Calculated properties

[r2SCAN] Sr-Ni-Cu compound Sr2NiCu (space group R3m), (11-20) slab, 4.2 Å thick layer: E_surf = 0.7 J m-2
[r2SCAN+D3(BJ)] CdAt2 (space group P-3m1), two-dimensional crystal, layer count 2: energy of cleavage = 0.2 J m-2
[r2SCAN] B4PAs2Sb (space group Cm): hole effective mass (harmonic mean over directions) = 0.236 m0
[N12-SX] AlSiO3, (10-10)-oriented film, ca. 8 Å thick, in the ordered crystal's own setting, outermost O sites occupied by Se: calculated direct band gap = 3.695 eV
[PBEsol] NaLiTe (space group Pnma), Br substituting for Te, 1 in 8: calculated max. energy gap near EF = 1.972 eV, calculated ε(lowest unoccupied) − ε(highest occupied) = 0.000 eV
[r2SCAN] V3Mo5N8 (vanadium molybdenum nitride) (space group P-3m1), neutral vanadium-on-Mo antisite defect (site 2 of 3), periodic cell with 32 atoms: mean outward displacement of first-shell atoms from the defect site = -0.041 angstrom, maximum displacement of a host atom from its unrelaxed position = 0.043 angstrom
[HSE06] SrIr2Si2 (strontium iridium silicide) (space group I4/mmm), neutral vacant Si site, periodic cell with 45 atoms: mean density of states in a window of roughly ±0.4 eV centred on EF = 0.254 states/eV per atom
[r2SCAN] Ba2MgMoO6 (space group Fm-3m): formation enthalpy = -2.9 eV atom⁻¹